Calculated properties

- Y2O3 in P2_1/m, No. 11: DFT (r2SCAN) bulk modulus B_0 151 GPa; vs observed: Y2O3 (Ia-3): bulk modulus = 145 GPa